[LDA] SnTlScBr6 in P312 (remark: doubtful: it includes the strain energy of another functional's geometry): formation enthalpy = -1.45 eV per atom
[r2SCAN] tricobalt nitride in P6_322, uniaxial [0001] strain of +0.75%: volume per atom = 9.5 Å³ per atom
[PBEsol] In2Rh4NbTa3 in Amm2: B0 = 174 GPa
[rev-vdW-DF2] Pb2GeSi7 in Imm2: formation enthalpy = 0.26 eV per atom
[r2SCAN] Al5NbTi2 in Pmmm: density of states N(E) averaged over approximately EF ± 0.2 eV = 0.394 states/eV per atom, G_VRH = 88.42 GPa, Hill Young's modulus EH = 215.1 GPa, Poisson's ratio (Hill) = 0.216, longitudinal acoustic velocity (polycrystalline average) = 7.613 km/s, S-wave velocity of the polycrystalline material = 4.580 km/s
[r2SCAN] In4PAsSb2 in P-4m2 (remark: without LO-TO splitting): ω_max(Γ) = 283 1/cm
[MACE-MPA-0 (machine-learned potential)] Ge2C3 in I-4m2: volume per atom = 10.9 Å³ per atom
[LDA] RuV2 in C2/m: density of states N(E) averaged over approximately EF ± 0.4 eV = 0.821 states/eV per atom